Simulation summary

At the HSE06 level, neutral Na<sub>Pd</sub> in a sheet of disodium hexachloropalladate (Na<sub>2</sub>PdCl<sub>6</sub>) (simulation box of 36 atoms) shows a valence band maximum below the vacuum level of 8.08 eV.
At the PBEsol level, Sr<sub>3</sub>In<sub>4</sub>Ge<sub>2</sub> (space group C2/m, No. 12) shows a N(E) within ~0.2 eV of E<sub>F</sub> of 0.241 states/eV per atom, a Hill shear modulus of 26.20 GPa, a Young's modulus (Voigt–Reuss–Hill average) of 64.88 GPa, a Poisson's ratio ν<sub>H</sub> in the Hill approximation of 0.238, a longitudinal sound velocity v<sub>l</sub> (polycrystalline) of 3.618 km s⁻¹ and a transverse acoustic velocity v<sub>T</sub> in polycrystalline form of 2.122 km s⁻¹.
At the LC-ωPBE level, neutral Vac<sub>Sn</sub> in Ba<sub>2</sub>GaSnAs (space group P-1, No. 2) (simulation box of 30 atoms) (remark: doubtful) shows a theoretical widest gap in the density of states around E<sub>F</sub> of 3.852 eV and a theoretical energy gap between occupied and unoccupied states of 3.852 eV.
At the PBEsol level, Y<sub>4</sub>Co<sub>3</sub>NiSn<sub>2</sub> (space group Cm, No. 8) shows a N(E) within ~0.4 eV of E<sub>F</sub> of 0.851 states/eV per atom, a near-E<sub>F</sub> spin polarization of -19.51 %, a max. atomic spin moment m<sub>s</sub> of 0.746 Bohr magnetons and an alloy formation enthalpy from the Cmmm parent compounds Y<sub>2</sub>Ni<sub>2</sub>Sn and Y<sub>2</sub>Co<sub>2</sub>Sn of 7.803 meV/atom.
At the LDA level, Al<sub>Ga</sub> (site 2 of 3) in In<sub>3</sub>Ga<sub>3</sub>PAs<sub>5</sub> (space group Cm, No. 8) (1 of 9 replaced) (remark: doubtful: it includes the strain energy of another functional's geometry) shows a substitution energy E<sub>sub</sub> of -0.36 eV.
At the MS-PBEl level, Rh<sub>5</sub>Al (space group P4/mmm, No. 123) shows a N(E) within ~0.2 eV of E<sub>F</sub> of 1.038 states/eV per atom.
According to r²SCAN, Sc3Ru2Ga (space group P4/mmm) has a compression modulus of 124 GPa.
According to HSE06, Pb<sub>4</sub>SnSe<sub>4</sub>Te (space group Cm, No. 8) has a unit cell dimension a of 7.602 Å, a b of 4.389 Å, a unit-cell edge length c of 18.11 Å, a density of 7.724 g/cm³, a nearest-neighbor distance averaged over all atoms of 3.078 Å and an angle between the a and c axes of the conventional cell of 98.05 degrees.